monoclinic InVO4 [C2/m], Ta substituting for V (site 1 of 2), 1 in 4
functional: r2SCAN+rVV10
substitutional energy: -1.33 eV

Ag₂GeS₃(010) surface [P2₁/c], film 9.7 angstroms in thickness
functional: LDA
IP: 5.89 eV

Li₂BaSrBi₂(112̄0) surface [P3̄m1], film 4.9 angstroms in thickness
functional: r2SCAN+SOC
remark: doubtful: it includes the strain energy of another functional's geometry
γ_surf: 0.55 J/m^2

CsNaTe(100) surface [P4/nmm], film 13.1 angstroms in thickness
functional: r2SCAN+D4
IP: 3.92 eV

AlNbCN(112̄0) surface [P3m1], film 8.1 angstroms in thickness
functional: r2SCAN+SOC
remark: doubtful: it includes the strain energy of another functional's geometry
γ_surf: 1.58 J/m^2

Cs₃LaI₆ [P4₂/m], Se dopant on an I site (5-fold site), 1/24 substitution
functional: r2SCAN
total spin moment ms of the cell: 1 μB
highest spin magnetic moment among all atomic sites: 0.671 μB

Li₃AlGa₂O₆ [C2/m]
functional: r2SCAN
remark: doubtful: it includes the strain energy of another functional's geometry
ΔHf: -2.47 eV per atom

L12 TiAl3 [Pm-3m], Fe substituting for Al, 1 in 24
functional: PBEsol
DOS near EF (about ±0.4 eV): 0.507 states/eV per atom
electron spin polarization in an energy window around EF: -7.20 %
highest spin magnetic moment among all atomic sites: 1.182 μB

Pt₇Cu [Fm3̄m], Al dopant on a Cu site, 1/4 substitution
functional: OFR2
DOS near EF (about ±0.4 eV): 1.092 states/eV per atom

V₆IrNi [Pm3̄], Co dopant on an Ir site, 1/4 substitution
functional: LDA
remark: doubtful: it includes the strain energy of another functional's geometry
substitutional energy: 1.06 eV

Tl₂O₂ClBr [Pmm2], nanosheet, 1L nanosheet
functional: HSE06+D3
remark: doubtful
IP: 8.22 eV

Sc3RuAl3Sn2 [P-62m], (10-10) surface, 18.0 Å film
functional: r2SCAN
average nearest-neighbor distance: 2.684 Å
slab thickness d between the centres of the outermost atoms: 16.48 Å
closest atom–atom distance: 2.571 Å

Ca₅Mg₄Y(101) surface [P4/mmm], film 7.6 angstroms in thickness
functional: PBEsol
γ_surf: 0.72 J/m^2

Ti3Zn3N [Fd-3m], S substituting for N, 1 in 4
functional: r2SCAN+D3(BJ)
DOS near EF (about ±0.4 eV): 0.655 states/eV per atom

Ti₄Mn₄VFe₃Al₄ [P4̄3m]
functional: BEEF-vdW
remark: doubtful
DOS near EF (about ±0.4 eV): 1.037 states/eV per atom
electron spin polarization in an energy window around EF: -27.99 %
highest spin magnetic moment among all atomic sites: 2.540 μB

TaMo₃S₄Te₄ [Pm], Sb dopant on a Te site (site 3 of 4), 1/8 substitution
functional: vdW-DF2
DOS near EF (about ±0.4 eV): 0.324 states/eV per atom

In₃S₄ [I4₁/amd], Ga dopant on an In site (6-fold site), 1/12 substitution
functional: r2SCAN
length of lattice vector a: 7.774 Å
c: 10.94 Å
average nearest-neighbor distance at the 6-coordinate dopant site: 2.566 Å
volume change per atom: -1.893 %

In2Au6SnSb [Pmm2]
functional: r2SCAN
cell volume per atom: 21.4 Å³/atom

Co₂InSn₂Pb [Cmmm]
functional: r2SCAN
cell volume per atom: 18.7 Å³/atom

Mg₂Cd₂STe₃(010) surface [Cm], film 6.7 angstroms in thickness
functional: HSE06
average nearest-neighbor distance: 2.612 Å
slab thickness d between the centres of the outermost atoms: 5.022 Å
closest atom–atom distance: 2.434 Å

Sc5RuAu4 [P4/mmm]
functional: PBEsol
DOS near EF (about ±0.2 eV): 0.668 states/eV per atom

CaPtAl₂(112̄0) surface [R3m], film 10.8 angstroms in thickness
functional: LDA+SOC
workfunction: 4.03 eV

CsAsH [C2/m], neutral vacant As site, simulation box of 54 atoms
functional: WC
calculated widest DOS gap near the Fermi level EF: 0.637 eV
calculated HOMO-LUMO energy gap ΔEHL: 0.000 eV

Ca4PbTe5 [I4/mmm], (100) surface, 9.0 Å film
functional: HSE06
calculated minimum vertical band gap: 1.896 eV